First-principles data

Formula  Functional  Remark  ΔH_rxn at 298 K [kJ/mol]  Reaction Gibbs energy Δ_rG at 100 °C and 1 bar [kJ/mol]  Reaction Gibbs energy Δ_rG at 200 °C and 1 bar [kJ/mol]  Reaction Gibbs energy Δ_rG at 300 °C and 1 bar [kJ/mol]  Reaction Gibbs energy Δ_rG at 400 °C and 1 bar [kJ/mol]
gas-phase ligand exchange ScCp2Cl + AlH3 → ScHCp2 + AlH2Cl  ωB97M-V//ωB97X-D3(BJ)  not checked against measurements  50.0  45.5  44.1  42.6  41.1